DFT results

[r2SCAN] amorphous InGaZnO₄ generated with a cooling rate of 270 K/ps, Ga atom (bonded to 4 O; 3.56 Å from the defect) at interstitial H (charge -1; as a hydroxyl; nearest metals Zn at 2.4 Å, Zn at 2.5 Å, In at 2.7 Å, In at 2.8 Å and Ga at 3.2 Å) (remark: not checked against measurements; a learned potential made the glass; metals trap two of the electrons, and in HSE06 such forms are almost never as stable as charge +1; without the cell's charged background, about 0.2 eV higher per unit of positive charge; with the core hole its sign may differ): initial-state Ga 1s binding-energy shift (relative to its element's mean in the defect-free film) = -0.12 eV, initial-state Ga 1s binding-energy shift (relative to the same atom without the defect) = -0.06 eV